Calculated properties

HfZrPd12In2 [I4/mmm]
functional: r2SCAN+SOC
remark: doubtful: it includes the strain energy of another functional's geometry
ΔH<sub>mix</sub> relative to HfPd<sub>6</sub>In (P4/mmm) and ZrPd<sub>6</sub>In (P4/mmm): -0.122 meV per atom